Simulation summary

a-HfO2 slab with 6.7 surface OH per nm², reaction [C2H5O]* + Hf(NEtMe)4 → NEtMe* + [C2H5O]Hf(NEtMe)3 (Hf(NEtMe)4 = tetrakis(ethylmethylamido)hafnium) at a full inhibitor layer of ethanol (bound by EtOH + OH* → C2H5O* + H2O; 5.9 per nm²), less one molecule per cell,, 1.19 nm² supercell, gas pressure 10 Pa by transition-state theory on r²SCAN+rVV10 (remark: not checked against measurements; crowded by its periodic images; from a constrained structure, not a true saddle; one patch of a glass that a learned potential made; the separated products may be too high; with estimated vibrations) → lg(r_net / s⁻¹) per site, competing pathways excluded, T = 150 °C -18.2, lg(r_net / s⁻¹) per site, competing pathways excluded, T = 250 °C -15.6, lg(r_net / s⁻¹) per site, competing pathways excluded, T = 350 °C -13.8